trigonal FeCoNi$_2$ (P$\bar{3}$m1, #164), (11$\bar{2}$0)-oriented surface, 3.7 Å film by r²SCAN → density of states within about 0.2 eV of the Fermi level 0.900 states/eV per atom, spin polarisation near the Fermi level -67.14 %, largest spin moment on one atom 3.174 μB